{"formula": "SnCoO2", "sg": "#166", "case": "Sb(Sn) center, 1-in-7 replacement", "xc": "DFT-PBEsol", "remark": "doubtful", "mean density of states in a window of roughly ±0.4 eV centred on EF [states/eV per atom]": 0.340}
{"formula": "MoReS2Te2", "sg": "#44", "case": "As(S) center (next to 2 Mo and 1 Re), 12.5% As substitution", "xc": "DFT-PBE", "remark": "doubtful: the average over energy may be far from the value at the Fermi level itself, and can even change the other way", "mean density of states in a window of roughly ±0.4 eV centred on EF [states/eV per atom]": 0.471}
{"formula": "Si5C3Ge2", "sg": "Imm2", "xc": "MS2", "mean density of states in a window of roughly ±0.4 eV centred on EF [states/eV per atom]": 0.145}
{"formula": "AgAl6", "sg": "R-3", "case": "Au substituting for Ag, 1 in 4", "xc": "DFT-PBE", "mean density of states in a window of roughly ±0.4 eV centred on EF [states/eV per atom]": 0.378}
{"formula": "MoAl5", "sg": "#182", "xc": "DFT-PBE", "mean density of states in a window of roughly ±0.4 eV centred on EF [states/eV per atom]": 0.198}
{"formula": "Ir2PdNiSi4", "sg": "#6", "xc": "PW91", "mean density of states in a window of roughly ±0.4 eV centred on EF [states/eV per atom]": 0.260}
{"formula": "IrNiGe2", "sg": "#31", "case": "(100)-oriented surface, 3.6 Å thick layer", "xc": "PW91", "mean density of states in a window of roughly ±0.4 eV centred on EF [states/eV per atom]": 0.677}
{"formula": "NbTaSi2", "sg": "#25", "xc": "rev-vdW-DF2", "mean density of states in a window of roughly ±0.4 eV centred on EF [states/eV per atom]": 0.406}
{"formula": "Ti2VW3N6", "sg": "#44", "xc": "DFT-r2SCAN", "remark": "doubtful", "mean density of states in a window of roughly ±0.4 eV centred on EF [states/eV per atom]": 0.202}
{"formula": "TiWSe4", "sg": "#187", "xc": "r2SCAN+rVV10", "mean density of states in a window of roughly ±0.4 eV centred on EF [states/eV per atom]": 0.226}
{"formula": "ullmannite-type PdSbSe", "xc": "DFT-PBE", "mean density of states in a window of roughly ±0.4 eV centred on EF [states/eV per atom]": 0.418}
{"formula": "SnGe", "sg": "F-43m", "case": "neutral Sn vacancy, 32-atom cell", "xc": "DFT-PBEsol", "mean density of states in a window of roughly ±0.4 eV centred on EF [states/eV per atom]": 0.297}
{"formula": "IrPtGe2", "sg": "#31", "case": "(100)-oriented surface, 3.7 Å thick layer", "xc": "DFT-r2SCAN", "mean density of states in a window of roughly ±0.4 eV centred on EF [states/eV per atom]": 0.628}
{"formula": "ZrWO4", "sg": "#7", "xc": "vdW-DF-cx", "mean density of states in a window of roughly ±0.4 eV centred on EF [states/eV per atom]": 0.351}
{"formula": "TaMo", "sg": "Cmmm", "case": "Mn substituting for Mo, 12.5% Mn", "xc": "DFT-PBE", "mean density of states in a window of roughly ±0.4 eV centred on EF [states/eV per atom]": 0.716}
{"formula": "TiTaNbC3", "sg": "I4mm", "xc": "DFT-r2SCAN", "mean density of states in a window of roughly ±0.4 eV centred on EF [states/eV per atom]": 0.314}
{"formula": "Zr3TiC4", "sg": "#221", "case": "neutral Ti(Zr) center, 32-atom supercell", "xc": "rev-vdW-DF2", "mean density of states in a window of roughly ±0.4 eV centred on EF [states/eV per atom]": 0.169}
{"formula": "AgAl", "sg": "P-6m2", "xc": "DFT-PBEsol", "mean density of states in a window of roughly ±0.4 eV centred on EF [states/eV per atom]": 0.246}
{"formula": "Zr2NbMoN4", "sg": "#25", "xc": "DFT-r2SCAN", "mean density of states in a window of roughly ±0.4 eV centred on EF [states/eV per atom]": 0.373}
{"formula": "VSiC2", "sg": "#186", "case": "neutral Va(C) center (next to 3 Si and 1 V), 32-atom supercell", "xc": "DFT-PBEsol", "mean density of states in a window of roughly ±0.4 eV centred on EF [states/eV per atom]": 0.553}
{"formula": "Hf2Zr2C3N", "sg": "R-3m", "case": "Pb substituting for Hf, 1 in 8", "xc": "DFT-r2SCAN", "mean density of states in a window of roughly ±0.4 eV centred on EF [states/eV per atom]": 0.186}
{"formula": "Ta3NbC4", "sg": "#65", "case": "neutral Nb(Ta) center (site 1 of 2), 32-atom supercell", "xc": "DFT-PBEsol", "mean density of states in a window of roughly ±0.4 eV centred on EF [states/eV per atom]": 0.324}
{"formula": "Pt3TeS3Se2", "sg": "#8", "xc": "r2SCAN+rVV10", "remark": "doubtful", "mean density of states in a window of roughly ±0.4 eV centred on EF [states/eV per atom]": 0.196}
{"formula": "BeGeAs2", "sg": "#160", "case": "Si(Ge) center, 1-in-7 replacement", "xc": "DFT-r2SCAN", "mean density of states in a window of roughly ±0.4 eV centred on EF [states/eV per atom]": 0.045}
{"formula": "simple cubic Ge", "case": "neutral B(i) center, 32-atom supercell", "xc": "DFT (LDA)", "mean density of states in a window of roughly ±0.4 eV centred on EF [states/eV per atom]": 0.428}
{"formula": "Pt3Au2Ag", "sg": "#38", "xc": "TPSS", "mean density of states in a window of roughly ±0.4 eV centred on EF [states/eV per atom]": 0.526}
{"formula": "TiSnS2Se2", "case": "Bi(Sn) center in a sheet, 16.7% Bi substitution", "xc": "DFT-PBEsol", "mean density of states in a window of roughly ±0.4 eV centred on EF [states/eV per atom]": 0.237}
{"formula": "L12 AgAu3", "sg": "#221", "xc": "r2SCAN+rVV10", "mean density of states in a window of roughly ±0.4 eV centred on EF [states/eV per atom]": 0.259, "Voigt–Reuss–Hill shear modulus [GPa]": 27.50, "polycrystalline Young's modulus (Hill) [GPa]": 77.86, "mixing energy relative to Ag and Au in the Fm-3m structure [meV atom⁻¹]": -57.64}
{"formula": "Pt2GeSi", "sg": "#6", "case": "Al(Si) center (next to 2 Ge and 6 Pt), 12.5% Al substitution", "xc": "DFT-PBEsol", "mean density of states in a window of roughly ±0.4 eV centred on EF [states/eV per atom]": 0.255}
{"formula": "B11 ZrAg", "sg": "P4/nmm", "case": "neutral Zr vacancy, 32-atom cell", "xc": "DFT-PBEsol", "mean density of states in a window of roughly ±0.4 eV centred on EF [states/eV per atom]": 0.625}
{"formula": "GeSiCSn", "sg": "#115", "case": "neutral Sn(Si) center, 32-atom supercell", "xc": "revPBE", "remark": "doubtful", "mean density of states in a window of roughly ±0.4 eV centred on EF [states/eV per atom]": 0.195}
{"formula": "delta-MoN", "sg": "#186", "xc": "DFT-PBEsol", "mean density of states in a window of roughly ±0.4 eV centred on EF [states/eV per atom]": 0.402}